formula  symmetry  case  theory  remark  result
HfGeO4  I41/a  neutral Hf vacancy, 24-atom cell  PBEsol  -  net magnetic moment of the simulation cell (spin only) 4 μB; largest atomic spin magnetic moment 0.479 μB
monoclinic ordered AlP0.2As0.8  Cm  germanium on the aluminum site (Ge_Al) (site 1 of 5), 1 in 15  HSE06  doubtful  net magnetic moment of the simulation cell (spin only) 0.500 μB; largest atomic spin magnetic moment 0.064 μB
hexagonal Cu2GaAlO4  P-6m2  cadmium on the aluminum site (Cd_Al), 16.7% Cd  PBE  doubtful  net magnetic moment of the simulation cell (spin only) 0.262 μB; largest atomic spin magnetic moment 0.042 μB
VCr2AlO6  R3  Sn substituting for Al, 1 in 4  PBE+U  not the ground state  net magnetic moment of the simulation cell (spin only) 33 μB; largest atomic spin magnetic moment 3.062 μB
Cd2HgS3  I-4m2  Cu substituting for Hg, 1 in 5  LDA  doubtful  net magnetic moment of the simulation cell (spin only) 0.129 μB; largest atomic spin magnetic moment 0.037 μB
ScAlO3 perovskite  Pnma  Hf substituting for Sc, 12.5% Hf  r2SCAN  doubtful  net magnetic moment of the simulation cell (spin only) 0.038 μB; largest atomic spin magnetic moment 0.150 μB
cubic STO  Pm-3m  indium on the titanium site (In_Ti), 25% In  B3LYP  doubtful  net magnetic moment of the simulation cell (spin only) 0.993 μB
L12 MnNi3  Pm-3m  cobalt on the manganese site (Co_Mn), 1 in 8  LDA (VWN)  -  net magnetic moment of the simulation cell (spin only) 36.94 μB; largest atomic spin magnetic moment 3.141 μB
triclinic NaLiCr2O4  P-1  lead on the chromium site (Pb_Cr), 1 in 8  revPBE  -  net magnetic moment of the simulation cell (spin only) 2 μB; largest atomic spin magnetic moment 2.704 μB
GeSiO4  Pmmm  Fe substituting for Ge (site 1 of 2), 25% Fe  PBE  -  net magnetic moment of the simulation cell (spin only) 2 μB; largest atomic spin magnetic moment 1.859 μB
cubic ordered Sn0.125Si0.875  P-43m  neutral tin vacancy defect (Vac_Sn), 32-atom cell  AM05  doubtful  net magnetic moment of the simulation cell (spin only) 0.225 μB; largest atomic spin magnetic moment 0.015 μB
graphite (carbon)  P63/mmc  neutral vacancy (Vac_C) (site 2 of 2), under +3% of biaxial strain in the (0001) plane, 48-atom cell  LDA  doubtful: the cell's symmetry or starting geometry may have kept it from a lower structure  net magnetic moment of the simulation cell (spin only) 2.002 μB; largest atomic spin magnetic moment 0.186 μB